When the reaction Si-CH3 + HBr → Si-Br + CH4 of one molecule with one Si-CH3 bond in hydrogenated amorphous silicon carbide (SiC:H) with 42% H (modelled as Si40C44H60) (at one 1.89 Å bond picked for a low product, with the attacked Si bonded to 4 C, and the leaving C to 3 H and 1 Si at angles of 104°, 109° and 122° to the bond, in the product) is calculated with r2SCAN+rVV10 (remark: the glass is a bond-switching model), the distance between the attacked Si and the Br of the molecule is 2.31 Å.